At the GGA-PBEsol level, VWGe4 (C2/m) (remark: without LO-TO splitting) shows a maximum zone-center phonon frequency (no LO-TO splitting) of 273 cm-1. At the rev-vdW-DF2 level, ThCaI4Br2 (C2) (remark: doubtful: it includes the strain energy of another functional's geometry) shows a formation enthalpy of -1.81 eV per atom.